According to r2SCAN meta-GGA, Mg3Rh2Ga2 in R-3m (remark: metallic, and in good metals electrons carry most of the heat) has a bulk over shear modulus of 2.46, a longitudinal sound speed of 4.82 km/s, a transverse sound speed of 2.47 km/s, a mean sound speed of 2.77 km/s, a Debye temperature of 325 K and a minimum lattice thermal conductivity of 0.84 W/(m K).
At the r2SCAN meta-GGA level, RhPtCuZn in F$\bar{4}$3m, No. 216 shows an electrons per atom (filled shells, Zn 3d) of 10 and a band centre from the Fermi level (filled shells, Zn 3d) of -6.85 eV.
At the r2SCAN+rVV10 level, BiCuS$_{2}$ in Pnma, No. 62 shows an electrons per atom (filled shells, Bi 6s) of 1.9, a band centre from the valence band top (filled shells, Bi 6s) of -10.98 eV, an electrons per atom (filled shells, Bi 6p) of 2.3, an electrons per atom (filled shells, Cu 3d) of 9.7, a band centre from the valence band top (filled shells, Cu 3d) of -1.98 eV and an electrons per atom (filled shells, S 3p) of 4.7.
At the r2SCAN+rVV10 level, CaBr$_{2}$·6H$_{2}$O in P321, No. 150 shows a mean Bader basin volume (Ca) of 11.8 Å³, a mean Bader basin volume (O) of 17.0 Å³, a mean Bader basin volume (H) of 2.2 Å³ and a mean Bader basin volume (Br) of 38.2 Å³.
According to r2SCAN meta-GGA, Np$_{2}$PH$_{2}$Se in P$\bar{3}$m1, No. 164 has a theoretical band gap with spin-orbit coupling of 0.00 eV.
According to r2SCAN meta-GGA, La$_{2}$Rh$_{2}$In in P4/mbm, No. 127 has a colour CIELAB (L*) of 79, a colour CIELAB (a*) of 0.00, a colour CIELAB (b*) of 3 and a colour CIELAB (C*) of 3.
At the r2SCAN meta-GGA level, Hf2Al6Ge in C2/m shows a reflectance (450 nm) of 64 %, a reflectance (550 nm) of 62 %, a reflectance (633 nm) of 63 % and a reflectance (650 nm) of 63 %.
At the HSE06 hybrid DFT level, CsEr2Cu3S5 in Cmcm (remark: 4f levels left out) shows a theoretical band gap of 2.5 eV.
According to r2SCAN+rVV10, Ga$_{2}$GeTe$_{4}$ in I$\bar{4}$2m, No. 121 has a quadrupole coupling size (Ge) of 8.26 MHz, a highest NQR line (Ge) of 1.38 MHz, a field gradient Vzz (Te) of -27.7 ×10²¹ V/m² and a field gradient's asymmetry (Te) of 0.51.
At the r2SCAN meta-GGA level, Pd$_{6}$Ag$_{2}$P in Fm$\bar{3}$m, No. 225 shows a states at the Fermi level of 0.35 per eV per atom.
At the r2SCAN+U level, Ca$_{2}$NiNb$_{2}$O$_{8}$ in C2/c, No. 15 shows a magnetisation of 0.15 T.
According to r2SCAN meta-GGA, alpha-LaSc$_{3}$(BO$_{3}$)$_{4}$ has a shear modulus of 51.6 GPa, a Young's modulus of 139 GPa, a Poisson ratio of 0.35, a density of 3.80 g/cm³, a hydrostatic bulk modulus of 146 GPa and a universal anisotropy index of 1.9. In experiments on it, the density is 3.8 g/cm³ (monoclinic, single crystal, undoped).
At the r2SCAN meta-GGA level, TaRh$_{4}$Zn$_{3}$ in P4/mmm, No. 123 shows an interband ε2 (0.5 eV) of 29, an interband ε2 (0.75 eV) of 33, an interband ε2 (1 eV) of 25, an interband ε2 (1.25 eV) of 24, an interband ε2 (1.5 eV) of 22 and an interband ε2 (2 eV) of 23.
According to r2SCAN meta-GGA, MgB$_{4}$O$_{7}$ in Cmcm, No. 63 has an electron mass (along c) of 0.52 m_e, an electron mass (along a) of 0.56 m_e and an electron mass (along b) of 0.78 m_e.
At the r2SCAN meta-GGA level, KV$_{5}$Se$_{8}$ in Cm, No. 8 shows a net moment of 0.7 μB/atom.
According to r2SCAN+rVV10, C$_{5}$H$_{13}$ClN$_{2}$O in P2$_{1}$, No. 4 has an energy above hull of 75 meV/atom, a cohesive energy of 4.15 eV/atom and a density of 1.37 g/cm³.